1. NaW3Se9 in No. 1: r2SCAN+rVV10 ratio of the highest to the middle plasma frequency 6.2
2. CsTa3Te3 in No. 71: r2SCAN+rVV10 ratio of the highest to the middle plasma frequency 1.1
3. NiNb2S5 in No. 63: r2SCAN+rVV10 ratio of the highest to the middle plasma frequency 2.5
4. La4Ac2B2N7 in C2/m: derived from a sum over the Fermi surface (r2SCAN on LDA's structure, without spin-orbit coupling) ratio of the highest to the middle plasma frequency 2.9